crystal	case	theory	remark	energy relative to adsorbed N [eV]
subsurface N interstitial at the Al-terminated θ-CuAl2(001) surface	4 N adatoms per cell (5.5 nm⁻²), the most weakly bound one moved to its preferred site between 2.15 and 4.3 Å deep while the rest remain adsorbed	BEEF-vdW on rescaled rev-vdW-DF2 geometries	the same calculation in rev-vdW-DF2 missed its lab check on pure metals	0.72